{"formula": "KAg2NiCl8", "sg": "No. 2", "xc": "DFT-HSE06", "max abs(m) in Ni atomic spheres [μ_B]": 1.67, "max abs(m) in Ag atomic spheres [μ_B]": 0.15}
{"formula": "Ag6Au2Sb", "sg": "No. 71", "xc": "DFT-r2SCAN", "L* value": 88, "CIELAB a* (+ red, − green)": 2, "yellowness (b*)": 6, "CIELAB chroma": 6}
{"formula": "CoRh6Pt", "sg": "C2/m", "xc": "DFT-r2SCAN", "g(E_F) [per eV per atom]": 1.23}
{"formula": "Sc4MgPd3", "sg": "No. 123", "xc": "DFT-r2SCAN", "imaginary dielectric function ε_2 (interband only) at 3 eV": 7.1, "imaginary dielectric function ε_2 (interband only) at 5 eV": 12}